| crystal | symmetry | system | theory | remark | E_form [eV] |
|---|---|---|---|---|---|
| Hf2PdNi3Al2 | P-4m2 | neutral nickel-on-hafnium antisite, 32-atom host supercell, chemical potentials taken from the elemental phases | DFT (PBEsol) | - | 1.6 |
| In3Al3As4Sb2 | Cm | neutral O interstitial, 36-atom cell, from the pure elements | DFT (PBEsol) | - | -1.9 |
| InGa2AlAs4 | Pmm2 | neutral Al-on-In antisite, 32-atom cell, from the pure elements | r2SCAN+D4 | - | -0.5 |
| Ti2Ni | I4/mcm | neutral N interstitial, 24-atom cell, Ni-rich | HSE06 hybrid DFT | doubtful: it includes the strain energy of another functional's geometry | -2.5 |
| IrPt2S6 | C2/m | neutral Pt vacancy, 27-atom cell, from the pure elements | SevenNet-l3i5 (machine-learned potential) | doubtful: it includes the strain energy of another functional's geometry | 2.8 |
| Sr2Rh3Zn | R-3m | neutral rhodium vacancy, 24-atom host supercell, chemical potentials taken from the elemental phases | PET-OMat-S (machine-learned potential) | - | 1.0 |
| InAl5As3Sb3 | P3m1 | neutral As vacancy (next to 4 Al), 36-atom cell, from the pure elements | vdW-DF-cx | doubtful: it includes the strain energy of another functional's geometry | 3.5 |
| Au6Zn8Sn | R-3 | neutral Sn interstitial, 30-atom cell, from the pure elements | PET-OMAD-S (machine-learned potential) | - | 0.1 |